{"compound": "(0001)-oriented CO2 surface", "space_group": "P3121, trigonal", "system": "7.7 Å film", "method": "DFT-PBE", "EA [eV]": 4.0}
{"compound": "(11-20)-oriented Cs2PtCl3I3 surface", "space_group": "R3m, rhombohedral", "system": "4.0 Å film", "method": "DFT-PBE", "EA [eV]": 4.3}
{"compound": "GeSb2SeTe3", "space_group": "R3m, rhombohedral", "system": "isolated sheet, 1 layer", "method": "rev-vdW-DF2", "remark": "doubtful", "EA [eV]": 5.2}
{"compound": "(001)-oriented wolframite-type ZnWO4 surface", "system": "9.8 Å film", "method": "HSE06@PBE", "EA [eV]": 4.3}
{"compound": "(100)-oriented Si5C3Ge2 surface", "space_group": "C2, monoclinic", "system": "7.6 Å film", "method": "DFT (LDA)", "EA [eV]": 4.4}
{"compound": "SnSSe", "space_group": "P3m1, trigonal", "system": "isolated sheet, 1 layer", "method": "r²SCAN+rVV10", "remark": "doubtful", "EA [eV]": 5.4}
{"compound": "SrF2", "system": "slab cut parallel to the (111) plane, about 10 Å thick", "method": "revPBE+D3(BJ)", "EA [eV]": 0.5}
{"compound": "(100)-oriented CrNbO4 surface", "space_group": "I-4m2, tetragonal", "system": "7.7 Å film", "method": "AM05", "EA [eV]": 4.6}
{"compound": "SnSiO4", "space_group": "Cmmm", "system": "(010) surface, 6.5 Å film", "method": "DFT (LDA)", "EA [eV]": 6.3}
{"compound": "ordered W0.5Mo0.5O3", "space_group": "Pmn21, orthorhombic", "system": "isolated sheet, 2 layers", "method": "DFT (LDA)", "EA [eV]": 7.5}
{"compound": "Sb2Se2Te", "space_group": "R-3m, rhombohedral", "system": "isolated sheet, 2 layers", "method": "DFT (LDA)", "EA [eV]": 5.0}
{"compound": "(010)-oriented ordered SnS0.5Te0.5 surface", "space_group": "Cm, monoclinic", "system": "8.5 Å film", "method": "DFT-HSE06", "EA [eV]": 3.6}
{"compound": "Zn2SeTe", "space_group": "R3m", "system": "(11-20) surface, 4.1 Å film", "method": "DFT-PBEsol", "EA [eV]": 3.2}
{"compound": "CdSe", "system": "slab cut parallel to the (10-10) plane, about 11 Å thick, with S for the outermost Se", "method": "DFT (LDA)", "EA [eV]": 4.8}
{"compound": "(010)-oriented ordered In0.5Al0.5N surface", "space_group": "Pna21, orthorhombic", "system": "10.0 Å film", "method": "DFT-r2SCAN", "EA [eV]": 4.0}
{"compound": "WSSe", "system": "isolated sheet", "method": "HSEsol", "remark": "doubtful", "EA [eV]": 3.8}